Calculated properties

At the HSE06 with spin-orbit coupling where it matters, at 300 K level, tetragonal Sr₃Ga₂O₆ (I4/mmm) shows an electron density-of-states effective mass (HSE06) of 0.43 m_0.
At the DFT-PBEsol level, tetragonal ScSnO (P4/nmm) shows a net magnetization of 0.0 Bohr magnetons per atom.
According to DFT (r2SCAN), tetragonal Cs₂HgO₂ (I4/mmm) has an ε_∞ (r2SCAN) of 3.10.
According to DFT (r2SCAN), cubic Sc₂Ir₂O₇ (Fd3̄m) has an atomic volume of 11 Å³/atom.
According to DFT (r2SCAN), the (001) surface of SrMg6Sn2 (P4/mmm) (remark: on (001), next to Sn and Sr) has a kinetic barrier to dissociation of surface-bound H₂ with the r2SCAN meta-GGA of 1.19 eV, an E_a(H₂(g) dissociative adsorption, r2SCAN) of 1.12 eV, a H₂ dissociated-state energy with the fragments next to each other (r2SCAN meta-GGA) of 0.64 eV and a H₂ dissociation TS energy (r2SCAN) of 1.12 eV.
At the DFT (r2SCAN) level, pseudobrookite-type Sc₂TiO₅(011) shows a surface energy per unit area of 1.1 J m⁻².
At the r2SCAN+rVV10 level, the (110) surface of HfZrC2 (P4/mmm) shows a work function of 4.2 eV.
At the r2SCAN+rVV10 level, cubic La₃Sn(100) (Pm3̄m) shows a surface energy per unit area of 0.9 J m⁻².
According to r2SCAN+U, the (1-10) surface of Y16CrMo15O48 (P-1) (remark: may be polar) has a surface energy per unit area of 1.6 J m⁻².
At the DFT (r2SCAN) level, orthorhombic Cd₂GeAs₄(001) (Pnma) shows a surface energy per unit area of 0.3 J m⁻².
According to DFT-PBEsol, hexagonal YHf₂B₆(101̄2) (P6/mmm) has a surface energy per unit area of 3.2 J m⁻².
At the DFT (r2SCAN) level, Al31ReO48 (R3) shows a formation energy from the elements of -3.2 eV per atom.